{"compound": "Th₂Mn₂In(041)", "space_group": "#65", "method": "DFT-r2SCAN", "surface energy [J/m²]": 1.16}